Computed values

We ran EAM (force field) on Cu<sub>3</sub>Al<sub>5</sub> (Cmm2, no. 35) and found that its volume is 15 Å³ per atom.